DFT results

1. amorphous In-Ga-Zn oxide (In:Ga:Zn = 1:1:2), O atom (of a hydroxyl; neighbours Zn at 1.89 Å (which has 4 O), Zn at 1.94 Å (4 O), In at 2.29 Å (6 O); H at 1.002 Å; 1.0 Å from the defect) at interstitial H (charge -1; as a hydroxyl; nearest metals Zn at 2.6 Å, Zn at 2.6 Å, Ga at 2.6 Å, Ga at 2.6 Å and In at 2.9 Å): HSE06 ΔSCF on r2SCAN geometries (remark: a learned potential made the glass; metals trap two of the electrons, and in HSE06 such forms are almost never as stable as charge +1; includes a lasting rearrangement of the glass; without the cell's charged background, about 0.2 eV higher per unit of positive charge) O 1s core-level binding energy shift relative to the O average in the defect-free film 1.17 eV
2. all-amorphous HfO$_2$-on-In$_2$O$_3$ stack, O atom (bonded to 2 In at 2.09 to 2.10 Å and 1 Hf at 2.16 Å; 4.0 Å from the defect's centre; 1.4 Å into the amorphous In2O3 from the interface) at an O vacancy with added 2 F (charge 0; 0.8 Å into the amorphous In2O3 from the interface) in a stack: r2SCAN ΔSCF on HSE06 geometries (remark: atoms' shifts narrowly missed their lab check; one small model of the interface) O 1s XPS peak shift toward higher binding energy from the average position inside the amorphous In$_2$O$_3$ before the defect is introduced -0.04 eV
3. IGZO (InGaZnO$_4$) (space group P2/m), $\mathrm{H_{i}}$–$\mathrm{O_{i}}$, Ga and Zn ordered in rows, charge -1, atom: O with 2 Ga at 1.80 to 1.99 Å and 2 Zn at 2.13 to 2.20 Å, 2.3 Å from the defect: r2SCAN ΔSCF (remark: such values missed their lab check) O 1s XPS chemical shift vs. the equivalent site in the defect-free crystal -1.26 eV, O 1s BE shift referenced to the mean over O sites in the pristine host -0.99 eV, initial-state contribution to the O 1s core-level shift relative to the same site in the perfect crystal -1.27 eV, core-hole screening component of the oxygen 1s XPS chemical shift vs. the same crystallographic site in the defect-free crystal 0.01 eV
4. all-amorphous Al$_2$O$_3$-on-InGa$_3$Zn$_2$O$_8$ stack, O atom (bonded to 1 H at 0.98 Å, 1 Ga at 1.84 Å and 1 Zn at 1.99 Å; bonded to the added H; 1.7 Å into the amorphous InGa3Zn2O8 from the interface) at a Ga vacancy with added 2 H (charge -1; 2.4 Å into the amorphous InGa3Zn2O8 from the interface) in a stack: r2SCAN ΔSCF on HSE06 geometries (remark: atoms' shifts narrowly missed their lab check; one small model of the interface; includes a wider rearrangement of the stack) ΔE$_B$(O 1s) relative to the same atom in the defect-free system 0.71 eV